Simulation summary

formula, case, functional, average DOS within approximately ±0.2 eV of the Fermi level [states/eV per atom], interlayer binding energy of the bilayer [J/m^2]
TaS2, "2D form, bilayer, one layer rotated by 180°, S directly above S", PBE+D3(BJ), 0.748, 0.364
NbS2, "2D form, parallel-stacked bilayer, S on top of S", LDA, 0.823, 0.163
HfSeTe, "2D form, parallel bilayer, Te-on-Se stacking", PBE+D3(BJ), 0.214, 0.287